Simulation summary

With DFT-r2SCAN, we obtain for a ZrSi2/CdZnTe2(001) Schottky junction a specific interfacial energy of 0.293 J/m^2. With r2SCAN+rVV10 with HSE06 band edges, we obtain for I41/amd Sn(100) on R-3m KPrO2(0001) (remark: this method failed a lab check: a barrier's change between two metals on one substrate; 4f levels left out) an electron injection barrier of 4.29 eV and a hole injection barrier of 0.738 eV. Calculations on orthorhombic ZrGe(010) grown on orthorhombic HfSi(001), coincidence cell 3 with r2SCAN+rVV10 yield a work of interfacial separation of 2.49 J/m^2, a d_min (film–substrate) of 2.36 Å and a ΔΦ (ZrGe relative to HfSi) of -0.270 eV. Calculations on Si0.21875Ge0.78125/Si0.09375Ge0.90625 on Si0.1875Ge0.8125(001) with HSE06 with spin–orbit coupling yield a conduction band offset ΔEc (positive if lower in Si0.21875Ge0.78125) of 0.00929 eV, a valence band offset ΔEv (positive if lower in Si0.09375Ge0.90625) of -0.119 eV, a computed energy gap of Si0.21875Ge0.78125 of 0.918 eV and a computed energy gap of Si0.09375Ge0.90625 of 0.808 eV. With r2SCAN+rVV10 with HSE06 band edges, we obtain for the tetragonal HgI2(001)/cubic GaAs(110) interface a valence band offset ΔEv (positive if lower in GaAs) of -1.12 eV and a conduction band offset ΔEc (positive if lower in GaAs) of -0.659 eV. Calculations on tetragonal Hf5Sb4 (#87) with r2SCAN+rVV10 yield a DFT (r2SCAN+rVV10) work of adhesion to the zinc (0001) surface of 1.23 J/m^2. With r2SCAN+rVV10, we obtain for hexagonal NiAs(10-11) grown on orthorhombic LaAsTe(101) a d_min (film–substrate) of 2.39 Å and an interfacial dipole of 0.967 eV. Calculations on the hexagonal LaSeF(10-10)/cubic CaS(100) interface with r2SCAN+rVV10 with HSE06 band edges yield a valence band offset ΔEv (positive if lower in CaS) of -0.155 eV and a conduction band offset ΔEc (positive if lower in CaS) of -1.10 eV. With DFT-r2SCAN, we obtain for a K/Ge(110) Schottky junction a specific interfacial energy of 0.168 J/m^2. Calculations on MoTeS on HfSe2 with HSE06 with r2SCAN's spin-orbit shift yield a computed energy gap of HfSe2 of 1.13 eV and a computed energy gap of MoTeS of 1.49 eV. With r2SCAN+rVV10, we obtain for cubic C(111) grown on cubic Ge(111), coincidence cell 2 a d_min (film–substrate) of 2.04 Å. With r2SCAN+rVV10, we obtain for cubic LaMg2(100) grown on cubic ZrN(100) a work of interfacial separation of 1.81 J/m^2, a d_min (film–substrate) of 2.24 Å and a ΔΦ (LaMg2 relative to ZrN) of 0.839 eV. Calculations on cubic SrTiO3(100) grown on monoclinic Lu2Si2O7(110) with r2SCAN+rVV10 yield a work of interfacial separation of 1.49 J/m^2, a d_min (film–substrate) of 2.05 Å and an interfacial dipole of 0.0649 eV. Calculations on orthorhombic Bi2MoO6(100) grown on cubic GaAs(110) with r2SCAN+rVV10 yield a work of interfacial separation of 0.771 J/m^2, a d_min (film–substrate) of 1.92 Å and an interfacial dipole of -0.478 eV. With r2SCAN+rVV10, we obtain for tetragonal CdZnTe2(100) [zincblende (110)] grown on hexagonal BN(0001) a work of interfacial separation of 0.225 J/m^2, a d_min (film–substrate) of 3.54 Å and an interfacial dipole of 0.234 eV. With r2SCAN+rVV10, we obtain for Pnnm CaBr2(110) on Fd-3m Si(110), fit 2 a work of interfacial separation of 0.493 J/m^2, a d_min (film–substrate) of 2.37 Å and an interfacial dipole of 0.324 eV. With r2SCAN+rVV10, we obtain for hexagonal CdSe(11-20) grown on cubic BN(110) a work of interfacial separation of 0.370 J/m^2, a d_min (film–substrate) of 2.33 Å and an interfacial dipole of -0.652 eV. Calculations on the rhombohedral Ti5Al2C3(0001)/cubic CdTe(110) contact with r2SCAN+rVV10 with HSE06 band edges (remark: this method failed a lab check: a barrier's change between two metals on one substrate) yield an electron injection barrier of -0.0934 eV and a hole injection barrier of 1.38 eV. With r2SCAN+rVV10, we obtain for P4/mcc NbTe4(100) on P6/mmm TaB2(10-11) a work of interfacial separation of 0.929 J/m^2, a d_min (film–substrate) of 2.23 Å and a ΔΦ (NbTe4 relative to TaB2) of 0.384 eV. With r2SCAN+rVV10, we obtain for hexagonal LiO(11-20) grown on cubic Cu3VSe4(110) a work of interfacial separation of 0.854 J/m^2, a d_min (film–substrate) of 1.91 Å and an interfacial dipole of -0.998 eV. Calculations on Pnma PbBr2(001) on P4mm BaTiO3(100), fit 2 with r2SCAN+rVV10 yield a work of interfacial separation of 0.639 J/m^2, a d_min (film–substrate) of 2.47 Å and an interfacial dipole of 0.212 eV. Calculations on the cubic Sr3BiN(110)/cubic ZnS(110) interface with r2SCAN+rVV10 with HSE06 band edges yield a valence band offset ΔEv (positive if lower in ZnS) of 2.54 eV and a conduction band offset ΔEc (positive if lower in ZnS) of -0.139 eV. Calculations on orthorhombic Sn2S3(001) grown on trigonal SiO2(10-11), coincidence cell 2 with r2SCAN+rVV10 yield a d_min (film–substrate) of 2.04 Å and an interfacial dipole of 0.504 eV. With r2SCAN+rVV10, we obtain for monoclinic As2Se3(010) grown on cubic BaSnO3(110), coincidence cell 2 a work of interfacial separation of 0.673 J/m^2, a d_min (film–substrate) of 1.84 Å and an interfacial dipole of 0.120 eV.